{"formula": "bare Si(111), with adatoms and rest atoms (2×2)", "case": "one impact of a neutral 50 eV Ar atom, θi = 0°, b = 1.28 Å from Si at −1.3 Å and 1.35 Å from Si at −1.8 Å relative to the top, T_slab = 0 K, depth positive below the host's top atom and negative above", "xc": "r2SCAN molecular dynamics", "remark": "one trajectory, not a mean", "nearest-neighbor distance dNN of the projectile at 0.8 fs [Å]": 3.78, "nearest-neighbor distance dNN of the projectile at 5 fs [Å]": 3.17, "nearest-neighbor distance dNN of the projectile at 9.2 fs [Å]": 2.60, "nearest-neighbor distance dNN of the projectile at 13.5 fs [Å]": 2.07, "nearest-neighbor distance dNN of the projectile at 17.9 fs [Å]": 1.68, "nearest-neighbor distance dNN of the projectile at 20.9 fs [Å]": 1.60}
{"formula": "fluorinated m-HfO2(-111) (18.3 F/nm²)", "case": "one impact of a neutral 25 eV Ar atom, normal incidence, trajectory passing 1.88 Å from a F atom 1.8 Å above the top and 1.18 Å from a F atom 1.2 Å above the top, slab at 0 K, depth measured down from the host's highest atom, negative above it", "xc": "r2SCAN molecular dynamics", "remark": "one trajectory, not a mean", "nearest-neighbor distance dNN of the projectile at 1.2 fs [Å]": 3.23, "nearest-neighbor distance dNN of the projectile at 7.1 fs [Å]": 2.73, "nearest-neighbor distance dNN of the projectile at 13.1 fs [Å]": 2.25, "nearest-neighbor distance dNN of the projectile at 19.3 fs [Å]": 1.80, "nearest-neighbor distance dNN of the projectile at 22.1 fs [Å]": 1.72, "nearest-neighbor distance dNN of the projectile at 27 fs [Å]": 1.82}
{"formula": "pristine molybdenum (110) surface", "case": "one impact of a neutral 25 eV Ne atom, incidence along the surface normal, impact parameter 0.87 Å with respect to first-layer Mo and 0.84 Å with respect to Mo at 2.1 Å depth, surface temperature 0 K, depth counted downward from the top host atom", "xc": "r2SCAN molecular dynamics", "remark": "one trajectory, not a mean", "nearest-neighbor distance dNN of the projectile at 0.8 fs [Å]": 3.72, "nearest-neighbor distance dNN of the projectile at 5 fs [Å]": 3.09, "nearest-neighbor distance dNN of the projectile at 9.3 fs [Å]": 2.48, "nearest-neighbor distance dNN of the projectile at 13.5 fs [Å]": 1.89, "nearest-neighbor distance dNN of the projectile at 19.6 fs [Å]": 1.41, "nearest-neighbor distance dNN of the projectile at 27 fs [Å]": 1.84}
{"formula": "pristine ruthenium (0001) surface", "case": "one impact of a neutral 25 eV Ar atom, incidence along the surface normal, impact parameter 0.77 Å with respect to first-layer Ru and 1.30 Å with respect to Ru at 2.0 Å depth, surface temperature 0 K, depth counted downward from the top host atom", "xc": "r2SCAN molecular dynamics", "remark": "one trajectory, not a mean", "nearest-neighbor distance dNN of the projectile at 1.2 fs [Å]": 4.09, "nearest-neighbor distance dNN of the projectile at 7.1 fs [Å]": 3.46, "nearest-neighbor distance dNN of the projectile at 13 fs [Å]": 2.83, "nearest-neighbor distance dNN of the projectile at 19 fs [Å]": 2.21, "nearest-neighbor distance dNN of the projectile at 25.5 fs [Å]": 1.66, "nearest-neighbor distance dNN of the projectile at 28.6 fs [Å]": 1.54}